Formula, Case, Functional, Remark, Hf 4f7/2 core-level shift with respect to the substrate line [eV], Initial-state contribution to the substrate-referenced hafnium 4f7/2 binding-energy shift [eV], Final-state term of ΔEB(Hf 4f7/2) relative to the substrate peak [eV]
"hydroxylated monoclinic HfO2(001), with 7.6 bridging OH per nm²", "surface Hf atom (bonded to 6 O, and to N of the adsorbate; 1.0 Å below the adsorbate-free surface's top heavy atom; one of 2 alike) beside the adsorbed product of the step O-H* + ZrCp(NMe2)3 → O-Zr(C5H5)(NMe2)2* + HNMe2, coverage 0.95 per nm²", r2SCAN ΔSCF on r2SCAN+rVV10 geometries, "its lab check passed, but had no case like this; the product may have lower forms; less sure for a transition metal in a compound", 0.08, 0.02, 0.06